- CrHgF6 [R-3, No. 148]: revPBE0 calculated energy of the lowest unoccupied state relative to the highest occupied state 3.692 eV, maximum site-projected spin moment 1.935 Bohr magnetons
- HgAg2Br2I2 [P2, No. 3], neutral bromine-site vacancy, 28 atoms per supercell: HSE (remark: doubtful: the moment doesn't fit the electron count, so bands are partly filled on this k-mesh) calculated largest eigenvalue gap in the neighborhood of the Fermi level 0.767 eV, calculated energy of the lowest unoccupied state relative to the highest occupied state 0.000 eV, net spin magnetization integrated over the cell 0.750 Bohr magnetons, maximum site-projected spin moment 0.208 Bohr magnetons
- Cu2ScMg [Fm-3m, No. 225], tin substitutional on magnesium, site fraction 1/8: r2SCAN+D3(BJ) substitutional energy -0.95 eV
- LiAuAgPO4 [I-4, No. 82]: r²SCAN atomic volume 12.3 Å3/atom
- Sc7TaPt2Pd4Zn2 [R3m], far pair: GGA-PBEsol average DOS within approximately ±0.4 eV of the Fermi level 0.766 states/eV per atom
- Cu3Ni3MnSc [R3, No. 146]: PBEsol+DMFT highest long-lived on-site d-electron moment in the paramagnetic (PM) phase 3.637 Bohr magnetons, max. instantaneous d moment 3.769 Bohr magnetons
- ordered BiSbS1.5Se1.5, 2D form: r²SCAN (remark: doubtful) IP 5.69 eV
- RbLiZnO2 [C2/m]: GGA-PBEsol m_e* 0.33 m0
- ZrCu2SSeTe [P-1, No. 2]: r²SCAN calculated largest eigenvalue gap in the neighborhood of the Fermi level 0.337 eV, calculated energy of the lowest unoccupied state relative to the highest occupied state 0.337 eV
- MgBeSe2 [I-42d], (110) surface, 8.0 Å film: MS1 (remark: doubtful: it includes the strain energy of another functional's geometry) E_surf 0.48 J/m²
- LaGa2Si2 [P-3m1]: GGA-PBEsol atomic volume 21.2 Å3/atom
- IrMgP [P-62m, No. 189], arsenic substitutional on phosphorus (next to 3 Ir and 6 Mg), 5.56% As-doped: HSE average DOS within approximately ±0.4 eV of the Fermi level 0.152 states/eV per atom